Ge6Se5Te (space group C2/m), at 0.5 GPa by WC => calculated band gap 0.00 eV
CoAsO4 (space group P2/m) by evGW0@PBEsol => calculated band gap 3.02 eV
zinc blende ZnSe (space group F-43m), shear strain of +1.2% between the [110] and [001] directions by DD-r2SCANH => calculated band gap 2.56 eV; vs measured: unstrained ZnSe (F-43m): band gap = 2.8 eV (0 K)
Rh7Ag (space group Fm-3m), (001)-plane biaxial strain: +2.4%, cell clamped out of plane by HSE06 => calculated band gap 0.00 eV